DFT results

| crystal | space group | system | functional | result |
|---|---|---|---|---|
| ordered Sn0.375Si0.625 | Cm | - | HSE06@PBE | theoretical smallest direct gap 0.742 eV |
| Mn2Fe2PdNi3 | P4mm | -0.75% uniaxial strain along [001] | PET-OMat-S (machine-learned potential) | cell volume per atom 12.4 Å³ per atom |